PET-OMat-S (machine-learned potential) gives TiVO4 in No. 14 a volume of 10.5 Å³/atom.

PBEsol gives CdZnSe2 in P3m1 a volume of 25.2 Å³/atom.

GW (G0W0@PBE) predicts that ZnSiO3 in No. 155 has a computed band gap of 5.13 eV.

rigid-ion Morse (force field) gives GeSiO4 in Cmmm (+2.25% shear strain between [001] and [100]) an energy relative to the unstrained cell of 3.005 meV/atom and a shear stress of 4.827 GPa.